1. tetragonal barium tungsten oxide: B3LYP magnetization M 0.00 μB per atom
2. hexagonal Ir19La5P12 (P-62m): r2SCAN magnetization M 0.00 μB per atom
3. monoclinic Nb4TaSe2S2 (C2/m): r²SCAN+rVV10 magnetization M 0.00 μB per atom
4. monoclinic Cu5GeO4 (P21/c): HSE06 magnetization M 0.00 μB per atom